DFT results

| Crystal | Symmetry | Case | Method | Remark | Result | measured |
|---|---|---|---|---|---|---|
| N4 Sc3 Ti1 | P2/c | - | MACE-MPA-0 (machine-learned potential) | - | bulk modulus 220 GPa | - |
| C6H8P2 | P21/c | - | HSE06+D3 | - | calculated band gap 2.05 eV | - |
| As1 C2 Hf4 Se1 | P-6m2 | - | TPSS | - | density of states within about 0.2 eV of the Fermi level 0.322 states/eV per atom | - |
| Al2 Mn3 Si1 | Cmmm | - | DFT-PBEsol | - | longitudinal speed of sound in a polycrystal 7.041 km/s; transverse speed of sound in a polycrystal 3.915 km/s; elastic Debye temperature 564.9 K | - |
| Bi8 Pd1 Rh2 Zn1 | Cmmm | - | DFT-HSE06 | - | density of states within about 0.4 eV of the Fermi level 0.346 states/eV per atom | - |
| niobia | P-1 | at 8 gigapascals | DD-RSH-CAM | - | calculated band gap 4.25 eV | Nb2O5 (phase not stated): band gap = 3.4 eV (n-type) |
| Be2CuGaTe4 | I-42m | - | TASK | - | calculated smallest direct gap 2.207 eV | - |
| La2GeBr2 | P-3m1 | - | DFT (LDA) | doubtful: the gap is so narrow that the bands may be inverted | mean electron effective mass 0.28 m_e | - |